Calculated properties

Th2S3-type Ti2O3 in Pnma | r2SCAN+U | largest atomic moment: 0.52 μB | magnetisation: 0.00 T
V<sub>3</sub>Si<sub>2</sub>O<sub>8</sub> in Pc, #7 | r2SCAN+U | largest atomic moment: 1.94 μB | magnetisation: 0.00 T | lead of parallel spins over the best other order: -93 meV per magnetic atom
VTe<sub>4</sub> in P4/mcc, #124 | r2SCAN+rVV10 | largest atomic moment: 1.83 μB | magnetisation: 0.00 T | lead of parallel spins over the best other order: -58 meV per magnetic atom
Ir<sub>2</sub>Ba<sub>3</sub>O<sub>9</sub> in R-3c, #167 | DFT (r2SCAN) | largest atomic moment: 0.95 μB | magnetisation: 0.00 T | lead of parallel spins over the best other order: -80 meV per magnetic atom